Relaxed structures from a DFT study of CH3C(CH3)N adsorbed on Al-terminated NiAl(100)

They can include metastable forms and reference structures, such as a clean host or a free molecule. Learned potentials proposed many of the starting structures, and made any amorphous part.

A slab (Al48C3H6NNi36), relaxed in rev-vdW-DF2 with the first 48 atoms held:
94
Lattice="10.3862 0 0 -3.9947 9.5872 0 0 0 25" pbc="T T F"
Al 1.997 0.4 6
Al 5.992 1.198 6
Al -0.399 1.997 6
Al 3.595 2.796 6
Al 7.59 3.595 6
Al 1.198 4.394 6
Al 5.193 5.193 6
Al -1.198 5.992 6
Al 2.796 6.791 6
Al 6.791 7.59 6
Al 0.399 8.389 6
Al 4.394 9.188 6
Ni 0 0 7.44
Ni 3.995 0.799 7.44
Ni 7.989 1.598 7.44
Ni 1.598 2.397 7.44
Ni 5.593 3.196 7.44
Ni -0.799 3.995 7.44
Ni 3.196 4.794 7.44
Ni 7.19 5.593 7.44
Ni 0.799 6.392 7.44
Ni 4.794 7.19 7.44
Ni -1.598 7.989 7.44
Ni 2.397 8.788 7.44
Al 1.997 0.4 8.881
Al 5.992 1.198 8.881
Al -0.399 1.997 8.881
Al 3.595 2.796 8.881
Al 7.59 3.595 8.881
Al 1.198 4.394 8.881
Al 5.193 5.193 8.881
Al -1.198 5.992 8.881
Al 2.796 6.791 8.881
Al 6.791 7.59 8.881
Al 0.399 8.389 8.881
Al 4.394 9.188 8.881
Ni 0 0 10.321
Ni 3.995 0.799 10.321
Ni 7.989 1.598 10.321
Ni 1.598 2.397 10.321
Ni 5.593 3.196 10.321
Ni -0.799 3.995 10.321
Ni 3.196 4.794 10.321
Ni 7.19 5.593 10.321
Ni 0.799 6.392 10.321
Ni 4.794 7.19 10.321
Ni -1.598 7.989 10.321
Ni 2.397 8.788 10.321
Al 1.978 0.403 11.773
Al 5.999 1.209 11.759
Al -0.44 1.991 11.775
Al 3.585 2.812 11.774
Al 7.574 3.573 11.787
Al 1.189 4.434 11.776
Al 5.202 5.153 11.776
Al -1.183 6.015 11.787
Al 2.807 6.775 11.774
Al 6.831 7.597 11.776
Al 0.393 8.378 11.759
Al 4.413 9.184 11.774
Ni 4.005 0.792 13.152
Ni 1.518 2.45 13.169
Ni -0.83 4.015 13.226
Ni 7.22 5.573 13.225
Ni 4.873 7.137 13.171
Ni 2.386 8.795 13.152
Ni 10.385 0 13.298
Ni 7.937 1.539 13.343
Ni 5.557 3.123 13.343
Ni 3.195 4.794 13.299
Ni 0.834 6.462 13.342
Ni -1.545 8.05 13.342
Al 1.999 0.494 14.614
Al -0.429 2.016 14.621
Al 3.507 2.757 14.615
Al 7.584 3.587 14.64
Al 1.17 4.414 14.621
Al 5.221 5.173 14.621
Al -1.193 6.001 14.64
Al 2.882 6.83 14.615
Al 6.821 7.573 14.621
Al 4.391 9.094 14.616
Al 5.948 1.131 14.679
Al 0.444 8.454 14.678
N 5.185 0.004 16.084
C 5.155 0.019 17.371
H 6.307 1.843 17.512
H 0.033 7.766 17.506
C 5.849 1.087 18.164
C 0.421 8.563 18.155
H -0.428 9.027 18.687
H 6.635 0.639 18.796
H 5.138 1.584 18.844
H 1.074 8.118 18.924

A slab (Al48C3H6NNi36), relaxed in rev-vdW-DF2 with the first 48 atoms held:
94
Lattice="10.3862 0 0 -3.9947 9.5872 0 0 0 25" pbc="T T F"
Al 1.997 0.4 6
Al 5.992 1.198 6
Al -0.399 1.997 6
Al 3.595 2.796 6
Al 7.59 3.595 6
Al 1.198 4.394 6
Al 5.193 5.193 6
Al -1.198 5.992 6
Al 2.796 6.791 6
Al 6.791 7.59 6
Al 0.399 8.389 6
Al 4.394 9.188 6
Ni 0 0 7.44
Ni 3.995 0.799 7.44
Ni 7.989 1.598 7.44
Ni 1.598 2.397 7.44
Ni 5.593 3.196 7.44
Ni -0.799 3.995 7.44
Ni 3.196 4.794 7.44
Ni 7.19 5.593 7.44
Ni 0.799 6.392 7.44
Ni 4.794 7.19 7.44
Ni -1.598 7.989 7.44
Ni 2.397 8.788 7.44
Al 1.997 0.4 8.881
Al 5.992 1.198 8.881
Al -0.399 1.997 8.881
Al 3.595 2.796 8.881
Al 7.59 3.595 8.881
Al 1.198 4.394 8.881
Al 5.193 5.193 8.881
Al -1.198 5.992 8.881
Al 2.796 6.791 8.881
Al 6.791 7.59 8.881
Al 0.399 8.389 8.881
Al 4.394 9.188 8.881
Ni 0 0 10.321
Ni 3.995 0.799 10.321
Ni 7.989 1.598 10.321
Ni 1.598 2.397 10.321
Ni 5.593 3.196 10.321
Ni -0.799 3.995 10.321
Ni 3.196 4.794 10.321
Ni 7.19 5.593 10.321
Ni 0.799 6.392 10.321
Ni 4.794 7.19 10.321
Ni -1.598 7.989 10.321
Ni 2.397 8.788 10.321
Al 7.6 3.608 11.746
Al 4.378 9.216 11.727
Al 1.988 0.365 11.787
Al 5.982 1.186 11.78
Al -0.388 1.968 11.759
Al 3.601 2.819 11.769
Al 1.228 4.413 11.773
Al 5.197 5.194 11.764
Al -1.165 6.011 11.792
Al 2.751 6.789 11.776
Al 6.798 7.583 11.772
Al 0.368 8.376 11.812
Ni 4.722 7.245 13.076
Ni 3.967 0.835 13.207
Ni 7.978 1.677 13.198
Ni 1.598 2.381 13.196
Ni -0.73 3.966 13.167
Ni 7.229 5.579 13.203
Ni 5.64 3.212 13.275
Ni 3.247 4.871 13.311
Ni 2.353 8.712 13.347
Ni 6.392 9.495 13.33
Ni 0.819 6.397 13.381
Ni -1.722 7.919 13.426
Al 4.343 9.284 14.463
Al 1.988 0.422 14.636
Al 5.966 1.21 14.607
Al -0.383 1.987 14.594
Al 3.583 2.812 14.594
Al 7.672 3.604 14.636
Al 1.236 4.352 14.61
Al 5.271 5.145 14.616
Al 0.32 8.426 14.646
Al -1.191 5.896 14.658
Al 6.626 7.487 14.737
Al 2.869 6.807 14.825
N 5.397 6.561 15.827
C 4.145 6.872 16.525
H 4.459 9.08 16.599
H 3.755 4.786 17.082
C 4.211 8.206 17.254
C 3.809 5.784 17.548
H 3.26 8.461 17.745
H 2.837 5.978 18.03
H 5.023 8.196 18.007
H 4.588 5.742 18.332
